Simulation summary

When a Hf(Al)-Hf(Al) pair in theta-Al2O3 (charge +1, spin 1/2, on the Al site with 6 O at a mean 1.93 Å and the Al site with 6 O at a mean 1.93 Å, about Cs symmetry, nucleus: Al with 4 O at 1.74 to 1.78 Å, 3.28 Å from the atom with the most spin, mean of 2 alike) is calculated with HSE06 (remark: the isotropic part lacks core polarization), the principal ²⁷Al hyperfine coupling of smallest magnitude is 6.33 MHz, the ²⁷Al principal hyperfine constant A_ii (middle in magnitude) is 6.43 MHz and the largest-magnitude principal component of A(²⁷Al) is 8.43 MHz. We ran r2SCAN+rVV10//rev-vdW-DF2 on the reaction Al(C2H5)2* + RuCl4* → Al(C2H5)2Cl* + RuCl3* on the Al/Ru-terminated RuAl(110) surface (remark: this method puts whole depositions too far uphill; the slab's lower magnetic state isn't used) and found that its surface reaction energy ΔE, each adsorbate in its own cell is 0.14 eV. We ran transition-state theory on HSE06-D3(BJ)//r2SCAN+rVV10 with a ωB97M-V cluster correction on the reaction O-ZnMe* + NH3 → O-Zn(NH2)* + CH4 (co-reactant's ligand exchange; following O-H* + ZnMe2 → O-ZnMe* + CH4; the grafted Zn is bonded to one O of the surface) on low-cristobalite SiO2(101) carrying 4.9 single (Q³) SiOH groups per 100 Å² (computational cell spanning 1.63 nm^2) (remark: r2SCAN+rVV10 missed its lab check on barriers) and found that its log10(k/s⁻¹) from the adsorbed state at 400 °C is 4.0. When an O atom (in C5H7O2; bonded to C, and to 2 Y of the surface) of reacted acetylacetone (enol) (split into C5H7O2 (on Y) and H (on O)) on uncovered (111) face of Y2O3 in its bixbyite form (adsorbate coverage of 0.52 per nm²) is calculated with r2SCAN ΔSCF on r2SCAN+rVV10 geometries (remark: its lab check passed, but had no case like this; other products may be lower), the O 1s core ionization energy (relative to the vacuum level of the surface with no adsorbate, calibrated using one experimental peak) is 536.61 eV, the O 1s binding energy shift relative to the substrate peak is 2.80 eV, the O 1s XPS shift due to initial-state effects, measured from the substrate's own peak is 2.07 eV and the core-hole screening contribution to the O 1s BE shift relative to the substrate signal is 0.73 eV. When the reaction Ir(Me-amd)(CO)2* → Ir(CH3NC(CH3)NCH2)(CO)2* + H* on Ir(111) precovered with 1.9 Me-amd per nm² (1.61 nm² cell, Me-amd: N,N'-dimethylacetamidinate) is calculated with rev-vdW-DF2 (remark: this method missed its lab check on clean surfaces' barriers), the forward activation barrier from the adsorbed reactant is 0.59 eV, the saddle-point energy with respect to the gaseous reactant is -2.53 eV and the transition-state destabilisation relative to the clean surface, both energies referenced to the gas (positive = less stable) is 0.39 eV. We ran r²SCAN on a Ga(Sn)-N(O) pair in rutile SnO2 (charge +4, C1 symmetry, atom: the defect's N, with 2 O as neighbours) and found that its on-site force constant along the stiffest axis (all other atoms fixed) is 49.2 eV/Å², its intermediate principal value of the onsite force-constant tensor Φ_ii (all other atoms clamped) is 46.4 eV/Å² and its minimum principal value of the onsite force-constant tensor Φ_ii (all other atoms clamped) is 6.39 eV/Å². We ran HSE06 on Ge(Si) in sinoite (Si2N2O) (total magnetic moment 0 μB for q = 0 and 1 μB for q = -1) (remark: one charge is never the lowest (negative U); from an extrapolated curve; such barriers missed their lab check, and real ones can be far lower) and found that its ΔE_b for electron capture, q = 0 (classical, from potential energy curves along the configuration coordinate) is 0.29 eV, its Marcus barrier for electron capture in charge state 0 is 0.28 eV and its Marcus barrier for valence-band hole capture by the -1 charge state is 1.76 eV. We ran r²SCAN on a Ga vacancy near the interface of Si3N4 on the polar faces of Al0.25Ga0.75N (3.9 Å into the Al0.25Ga0.75N from interface 2, the N face, (000-1), of Al0.25Ga0.75N against Si3N4, at a site bonded to 4 N) (remark: one site in one model; the same calculation in HSE06 missed its lab check) and found that its (+1/0) charge transition level above the VBM of Al0.25Ga0.75N is 0.61 eV. When non-crystalline Ru35Nb65 (liquid-quenched, without atomic vibrations) is calculated with LDA + Kubo-Greenwood on PBEsol geometries (remark: the same calculation in r2SCAN missed its lab check on glasses; not fully relaxed; a learned potential made the glass), the resistivity at 0 K is 104 micro-ohm cm. We ran r²SCAN on an O atom (bonded to 1 In, 1 Ga and 1 Zn; 2.14 Å from the defect) at interstitial H (charge -1; as a hydroxyl; nearest metals Zn at 2.5 Å, Ga at 2.5 Å, Zn at 2.5 Å, Ga at 2.7 Å and Zn at 3.0 Å) in amorphous mixed oxide of indium, gallium and zinc in the atomic proportions 1:3:6 (remark: not checked against measurements; a learned potential made the glass; metals trap two of the electrons, and in HSE06 such forms are almost never as stable as charge +1; includes a lasting rearrangement of the glass; without the cell's charged background, about 0.2 eV higher per unit of positive charge; with the core hole its sign may differ) and found that its initial-state O 1s core-level binding energy shift relative to the O average in the defect-free film is -0.40 eV and its initial-state oxygen 1s core-electron binding energy minus that of the same atom without the defect is -0.21 eV. When diffusion of the pair of substitutional Cl and a vacancy on Si sites along the (110) twin boundary in MnP-type NiSi is calculated with PBEsol (remark: not checked against measurements), the ΔE_seg (reference: same defect in bulk NiSi, negative = segregation favored) is -1.27 eV. When an O atom (bonded to 4 In; 3.53 Å from the defect) at an O vacancy holding one H (charge +1; as H on metal; the missing O was bonded to 3 In; nearest metals In at 2.1 Å, In at 2.3 Å, In at 2.4 Å, Zn at 3.1 Å and In at 3.8 Å) in amorphous In-Zn oxide (In:Zn = 5:1) is calculated with r²SCAN (remark: not checked against measurements; a learned potential made the glass; without the cell's charged background, about 0.2 eV higher per unit of positive charge; with the core hole its sign may differ), the initial-state O 1s core-level binding energy shift relative to the O average in the defect-free film is 0.23 eV and the initial-state oxygen 1s core-electron binding energy minus that of the same atom without the defect is 0.20 eV. We ran r2SCAN on r2SCAN+rVV10 geometries on a surface Si atom (bonded to 2 Si and 4 Ti, and to Si of the adsorbate; 0.1 Å above the adsorbate-free surface's top heavy atom; one of 2 alike) beside intact adsorbed SiH3 on clean (001) face of TiSi2 in the C54 structure (adsorbate coverage of 0.64 per nm²) (remark: the thin slab distorts; the surface is metastable, as it has a lower form) and found that its ground-state q_Bader(Si) is -0.47 e and its final-state Bader charge of Si, including the core-hole charge is -1.26 e. When the reaction Ge2H6(g) + Cl* → GeH3* + GeH3Cl(g) (exchange with a surface group; the two bonds swap partners) at a surface Sn atom next to Ge on Ge(001) surface with a 2×1 surface unit cell and Cl termination (2.56 nm² simulation cell) is calculated with r2SCAN+rVV10 (remark: not checked against measurements), the E_ads before reaction (negative = bound) is -0.33 eV. When Al on Si's site next to F on C's site in 4H-SiC (P63mc) (4H polytype, charge +1, spin 1/2, on the hexagonal site of Si and the quasi-cubic site of C, about Cs symmetry, nucleus: Si with 3 C at 1.83 to 1.85 Å, with the most spin, mean of 2 alike) is calculated with PBEsol on HSE06 geometries (remark: this charge is never the stable one; the isotropic part lacks core polarization), the ²⁹Si isotropic hyperfine coupling constant is -90.1 MHz and the b(²⁹Si) (A∥ = a + 2b) is -30.1 MHz. When the nearest metal to an H on metal at an O vacancy holding two H (charge +2) in amorphous mixed oxide of indium, gallium and zinc in the atomic proportions 1:4:1 is calculated with LAK ΔSCF on r2SCAN geometries (remark: not checked against measurements; a learned potential made the glass; some sites include a lasting rearrangement of the glass), the 1-sigma scatter of the Ga 2p core-electron binding energy shift (ΔCEBE) across 7 sites where the atom concerned is gallium is 0.28 eV.